Within r2SCAN meta-GGA, Y2Mg4C3Se [P-1] is found to have a mean atomic volume of 19 Å^3/atom. Within derived from diffusion Monte Carlo on cohesion (with LDA's fixed nodes) and from the RPA on formation and cohesion (on r²SCAN's orbitals), aluminum antimonate [P4̄2₁m, #113] is found to have a RPA underbinding in the cohesive energy of 0.35 eV atom⁻¹.